Calculations on the reaction GeH3SiH3(g) + H* → GeH3* + SiH4(g) (exchange with a surface group; the molecule's Ge atom gives one of its own H atoms to the leaving group, and takes the surface's) at a surface Si atom on hydrogen-terminated Si(111) surface (A_cell = 1.15 nm²) with transition-state theory on HSE06-D3(BJ)//r²SCAN+rVV10 with a CCSD(T) cluster correction (remark: not checked against measurements) yield a log10(kf/s⁻¹) at 800 °C starting from the adsorbed pre-reaction complex of 5.7.
With r²SCAN, we obtain for a vacant Ge site in quartz-type GeO2 (N↑ − N↓ equivalent to 0 μB at q = 0 and 1 μB at q = -1, higher-lying local minimum at q = 0) (remark: a lower electronic state was found; it has rearranged away from the named sites; one charge is never the lowest (negative U); from an extrapolated curve; such values missed their lab check) a relaxation energy in charge state -1, from the equilibrium geometry of charge state 0 of 3.44 eV.
Calculations on Pd incorporated on the Ga sublattice in wurtzite GaN (charge +1, spin 1, about C3v symmetry, nucleus: Ga with 4 N at 1.93 to 1.94 Å, 3.24 Å from the atom with the most spin, mean of 6 alike) with DD-PBE0 on HSE06 geometries yield a ⁶⁹Ga nuclear quadrupole coupling eQV_zz/h of 7.73 MHz and a Voronoi spin population of the atom of 0.006 electrons.
With rev-vdW-DF2, we obtain for an ordered monolayer of the sulfonic acid C6H6O3S (R-SO3H → RSO3* + ½ H2, R = phenyl) on clean NiAl(110) surface (coverage 4.33 molecules nm⁻², 2 per surface cell) (remark: this kind of calculation missed its lab check) a coating thickness t (highest atom of the surface before coating to highest atom of the monolayer, H ignored) of 6.9 Å.
Calculations on the recoil ejection of OH from the surface of rearranged form of bare monoclinic HfO2(001), then modified (added HCl: 0.9 per nm²) (7.646 eV of recoil energy imparted along the outward normal to the entire OH moiety, attached via 2 O–Hf bonds with its O lying 0.94 Å beneath the topmost atom, 1.06 nm² simulation cell, 0 K, single run) with r²SCAN molecular dynamics yield a magnetization integrated over the atomic spheres of the OH at 5.94 fs of 0.00 Bohr magnetons, a magnetization integrated over the atomic spheres of the OH at 12.77 fs of 0.00 Bohr magnetons, a magnetization integrated over the atomic spheres of the OH at 21.07 fs of 0.00 Bohr magnetons, a magnetization integrated over the atomic spheres of the OH at 30.07 fs of 0.00 Bohr magnetons, a magnetization integrated over the atomic spheres of the OH at 43.57 fs of 0.50 Bohr magnetons and a magnetization integrated over the atomic spheres of the OH at 57.02 fs of 0.54 Bohr magnetons.
With transition-state theory on rev-vdW-DF2//r²SCAN+rVV10, we obtain for the reaction SiH2Cl2(g) + H* → SiHCl2* + H2(g) (exchange with a surface group; the two bonds swap partners) at a surface Sn atom next to Ge on H-covered Ge(001)-2×1 (2.56 nm² cell) (remark: not checked against measurements; a lower path may exist) a log10(rate/s⁻¹) per free site from the gas at 1 Torr, 300 °C of -13.8, a log10(rate/s⁻¹) per free site from the gas at 1 Torr, 400 °C of -11.4, a log10(rate/s⁻¹) per free site from the gas at 1 Torr, 500 °C of -9.7, a lg(k/s⁻¹), adsorbed state → TS, at 300 °C of -4.6, a lg(k/s⁻¹), adsorbed state → TS, at 400 °C of -2.0 and a lg(k/s⁻¹), adsorbed state → TS, at 500 °C of -0.1.
With ωB97M-V//ωB97X-D3(BJ), we obtain for gaseous TeH(OtBu) (name: (tert-butoxo)hydridotellurium) (remark: not checked against measurements; the ion is at best metastable) an adiabatic ionization potential of 7.97 eV.
Calculations on an isolated Pb adatom on Pd(100) with transition-state theory on PBEsol (remark: the same calculation in r2SCAN+rVV10 missed its lab check on barriers) yield a Γ_hop per path in the easiest direction at 25 °C of 3.1 s⁻¹, a Γ_hop per path in the easiest direction at 100 °C of 730 s⁻¹, a Γ_hop per path in the easiest direction at 250 °C of 360000 s⁻¹ and a Γ_hop per path in the easiest direction at 400 °C of 1.1e+07 s⁻¹.
Calculations on the H-covered 4H-SiC(0001) face (H:Si = 1:1 in the top layer) after 12.2 H per nm² are replaced by I (0.98 nm² slab cell) with r²SCAN+rVV10 (remark: a rebuilt layer, which a real surface needn't reach; on the hexagonally stacked one of this polytype's two terraces; this method missed its lab check on level shifts) yield a ΔV_vac relative to the unmodified surface, referenced to the bulk-like potential in the slab interior of 0.87 eV.
With PBEsol on HSE06 geometries, we obtain for the complex formed by S incorporated on the O sublattice and an O interstitial in α-quartz SiO2 [P3221] (charge -1, spin 1/2, about C1 symmetry, nucleus: S with 1 Si at 2.09 Å and 1 O at 2.40 Å, part of the defect and with the most spin) (remark: this charge is never the stable one) a CQ(³³S) of -34.4 MHz and a Voronoi spin population of the atom of 0.692 electrons.
With HSE06 ΔSCF on r²SCAN geometries, we obtain for amorphous Ga-Zn-O with Ga:Zn = 1:1 (non-defective cell, melt-quench realization 3) (remark: such values missed their lab check; a learned potential made the glass) an avg. O 1s − Ga 2p BE separation shift (sample minus β-Ga2O3 crystal) of -0.01 eV and a change in the mean O 1s − Zn 2p binding energy difference relative to crystalline ZnO of 0.03 eV.
Calculations on the step along [001] on the (110) surface of WSi2 (C11b structure, unreconstructed, one layer high, from the vicinal (320) surface with terraces 11.3 Å wide, for the W atom with 6 neighbours within 3.13 Å) with GGA-PBEsol yield an outward displacement from the bulk position normal to the vicinal surface of -0.17 Å, an average bond length change relative to bulk of -3.5 % and a centre of the occupied d band (εd − EF) of -2.22 eV.
With DD-r²SCAN, we obtain for Cr incorporated on the In sublattice in zinc-blende InP [F-43m] (μ_tot(q = 0) = 3 μB, μ_tot(q = -1) = 4 μB) a configuration-coordinate difference ΔQ between the q = 0 and q = -1 equilibrium geometries of 2.84 amu^½ Å and a max. atomic displacement, 0/-1 of 0.13 Å.
Calculations on the [1-10] step on the (110) surface of Ir [Fm-3m] (obtained from the unreconstructed stepped (7 7 -1) surface with single-layer steps and 13.4 Å terraces) with GGA-PBEsol (remark: the same calculation in r2SCAN+rVV10 missed its lab check; not converged with the slab's thickness or the k-mesh; the unreconstructed terrace may be unstable against steps) yield an E_step per period along the step of -123 meV and a step formation energy β per unit length of -45.4 meV/Å.
With r²SCAN molecular dynamics, we obtain for the recoil ejection of GaF from the surface of initially bare amorphous InGaZnO4, then modified (O replaced by 2 F: 0.9 per nm²) (kick along the outward normal to the group GaF as a whole with ligands that it shared with its neighbours, which has 3 Ga-O, 1 Ga-F and 1 F-In bonds to the surface and whose Ga lies 1.48 Å below the highest atom, 1.16 nm² cell at 0 K, one trajectory after a recoil of 17.18 eV) (remark: a learned potential made the glass) a polar emission angle of GaFO on clearing the surface of 43 °, an E_trans,∥(GaFO) on clearing the surface of 0.77 eV, an internal (rotational + vibrational) kinetic energy of the ejected GaFO as it comes clear of 0.64 eV, a slab KE as the GaFO fragment clears the surface of 2.98 eV and a largest slab-atom displacement at the moment the ejected GaFO comes clear of 2.83 Å.
With HSE, we obtain for a near-interface O vacancy complexed with 2 F atoms at Al2O3/cation-terminated In0.5Ga0.5As(001) (depth 0.1 Å in In0.5Ga0.5As from interface 1, upper cation-terminated In0.5Ga0.5As(001)/Al2O3 interface) (remark: one site in one model; shallow levels aren't counted; a nearby site is lower; a lower state of another sort isn't counted) a stable charge state for EF from EV to EC in In0.5Ga0.5As of 0.00 e.